Ga2AlB2As5 in Cm, monoclinic was studied in r²SCAN, where its shortest center-to-vertex distance in the B coordination polyhedron equals 2.094 Å and its maximum first-shell B–neighbour separation r_max equals 2.218 Å.